Simulation summary

HSE predicts that hexagonal BaP [P-62m, #189] has an electronic dielectric constant of 6.65, a RI of 2.58, a birefringence magnitude of 0.336, a sub-bandgap reflectance of 0.195 and an electronic polarizability α_e of 10.3 Å³ per formula unit.

r²SCAN gives monoclinic SrZn2F6 [C2/m, #12] an electronic dielectric constant of 2.15, a vibrational part of the static dielectric constant of 5.38, a RI of 1.47, a birefringence magnitude of 0.020, a sub-bandgap reflectance of 0.036 and an electronic polarizability α_e of 8.71 Å³ per formula unit.

r²SCAN predicts that monoclinic CaSiO3 [P21/m, #11] has an electronic dielectric constant of 2.75, a vibrational part of the static dielectric constant of 5.12, a RI of 1.66, a birefringence magnitude of 0.012, a sub-bandgap reflectance of 0.061 and an electronic polarizability α_e of 5.76 Å³ per formula unit. Experiment gives CaSiO3 (wollastonite, P-1) a size of the birefringence of 0.014 (at 589 nm, gamma minus alpha). Experiment gives CaSiO3 (wollastonite, triclinic, P-1) a refractive index of 1.63 (at 589 nm, mean index).

HSE gives orthorhombic LiMnF4·H2O [Pnma, #62] an electronic dielectric constant of 2.30, a RI of 1.52, a birefringence magnitude of 0.036, a sub-bandgap reflectance of 0.042 and an electronic polarizability α_e of 6.37 Å³ per formula unit.

HSE gives monoclinic BaMgSiS4 [P21/m, #11] an electronic dielectric constant of 4.46, a RI of 2.11, a birefringence magnitude of 0.051, a sub-bandgap reflectance of 0.128 and an electronic polarizability α_e of 21.3 Å³ per formula unit.

r2SCAN and HSE06 gives double perovskite NaLa2IrO6 an electronic dielectric constant of 4.81, a vibrational part of the static dielectric constant of 14.0, a RI of 2.19, a birefringence magnitude of 0.127, a sub-bandgap reflectance of 0.140 and an electronic polarizability α_e of 17.9 Å³ per formula unit.

r²SCAN gives orthorhombic Y2TiO5 an electronic dielectric constant of 4.12, a vibrational part of the static dielectric constant of 10.7, a RI of 2.03, a birefringence magnitude of 0.045, a sub-bandgap reflectance of 0.116 and an electronic polarizability α_e of 13.1 Å³ per formula unit.

r2SCAN+U and HSE06 gives orthorhombic RbFeCl3·2H2O [Pcca, #54] an electronic dielectric constant of 2.66, a vibrational part of the static dielectric constant of 6.26, a RI of 1.63, a birefringence magnitude of 0.095, a sub-bandgap reflectance of 0.058 and an electronic polarizability α_e of 14.8 Å³ per formula unit.